Simulation summary

Compound	Space group	Theory	Crystallographic density D_x [g/cm3]	E_hull (compound itself excluded from the hull) [meV per atom]	Energy of cohesion [eV atom⁻¹]
La2YbO4I	P4/mmm	DFT-r2SCAN	6.78	106	6.10